With r²SCAN+rVV10 with HSE06 band edges, we obtain for Sr<sub>2</sub>Ge(001)/SrO(100) a band offset VBM(Sr<sub>2</sub>Ge) − VBM(SrO) of 3.61 eV and a band offset CBM(Sr<sub>2</sub>Ge) − CBM(SrO) of -0.383 eV. Calculations on I4/mmm Ca2ZnN2(001) on P-4m2 AlInP2(001) [zincblende (100)] with r²SCAN+rVV10 with HSE06 band edges yield a band offset VBM(Ca<sub>2</sub>ZnN<sub>2</sub>) − VBM(AlInP<sub>2</sub>) of 0.226 eV and a band offset CBM(Ca<sub>2</sub>ZnN<sub>2</sub>) − CBM(AlInP<sub>2</sub>) of -0.362 eV. Calculations on Pnma MoO3(100) on P-4m2 HgCdTe2(100) [zincblende (110)] with r²SCAN+rVV10 with HSE06 band edges yield a band offset VBM(MoO<sub>3</sub>) − VBM(HgCdTe<sub>2</sub>) of -3.35 eV and a band offset CBM(MoO<sub>3</sub>) − CBM(HgCdTe<sub>2</sub>) of -0.577 eV. With r²SCAN+rVV10 with HSE06 band edges, we obtain for I4/mmm Sr2TiO4(110) on P63mc CuI(11-20) a band offset VBM(Sr<sub>2</sub>TiO<sub>4</sub>) − VBM(CuI) of -1.88 eV and a band offset CBM(Sr<sub>2</sub>TiO<sub>4</sub>) − CBM(CuI) of -0.940 eV. Calculations on CuAlTe<sub>2</sub>(110)/Na<sub>2</sub>Te(111) with r²SCAN+rVV10 with HSE06 band edges yield a band offset VBM(CuAlTe<sub>2</sub>) − VBM(Na<sub>2</sub>Te) of 0.659 eV and a band offset CBM(CuAlTe<sub>2</sub>) − CBM(Na<sub>2</sub>Te) of 0.0498 eV. Calculations on F-43m GaP(100) on Cmcm InPO4(011) with r²SCAN+rVV10 with HSE06 band edges yield a band offset VBM(GaP) − VBM(InPO<sub>4</sub>) of 2.66 eV and a band offset CBM(GaP) − CBM(InPO<sub>4</sub>) of 0.345 eV. Calculations on P<sub>2</sub>O<sub>5</sub>(100)/rhombohedral Al<sub>2</sub>O<sub>3</sub>(01-12) with r²SCAN+rVV10 with HSE06 band edges yield a band offset VBM(P<sub>2</sub>O<sub>5</sub>) − VBM(Al<sub>2</sub>O<sub>3</sub>) of -3.42 eV and a band offset CBM(P<sub>2</sub>O<sub>5</sub>) − CBM(Al<sub>2</sub>O<sub>3</sub>) of -4.01 eV. With r²SCAN+rVV10 with HSE06 band edges, we obtain for InPO<sub>4</sub>(011)/hexagonal GaN(11-20) a band offset VBM(InPO<sub>4</sub>) − VBM(GaN) of -2.13 eV and a band offset CBM(InPO<sub>4</sub>) − CBM(GaN) of -0.799 eV. With r²SCAN+rVV10 with HSE06 band edges, we obtain for Ba<sub>3</sub>SiO<sub>5</sub>(112)/Ta<sub>3</sub>N<sub>5</sub>(001) a band offset VBM(Ba<sub>3</sub>SiO<sub>5</sub>) − VBM(Ta<sub>3</sub>N<sub>5</sub>) of -0.870 eV and a band offset CBM(Ba<sub>3</sub>SiO<sub>5</sub>) − CBM(Ta<sub>3</sub>N<sub>5</sub>) of 1.83 eV. With r²SCAN+rVV10 with HSE06 band edges, we obtain for AlAs(110)/NaF(100) a band offset VBM(AlAs) − VBM(NaF) of 4.73 eV and a band offset CBM(AlAs) − CBM(NaF) of -2.13 eV. With r²SCAN+rVV10 with HSE06 band edges, we obtain for Fm-3m K2Te(111) on P63/mmc MoSe2(0001) a band offset VBM(K<sub>2</sub>Te) − VBM(MoSe<sub>2</sub>) of 0.571 eV and a band offset CBM(K<sub>2</sub>Te) − CBM(MoSe<sub>2</sub>) of 1.95 eV. Calculations on MgTiO<sub>3</sub>(01-12)/CuBSe<sub>2</sub>(101), fit 2 with r²SCAN+rVV10 with HSE06 band edges yield a band offset VBM(MgTiO<sub>3</sub>) − VBM(CuBSe<sub>2</sub>) of -3.17 eV and a band offset CBM(MgTiO<sub>3</sub>) − CBM(CuBSe<sub>2</sub>) of -0.248 eV.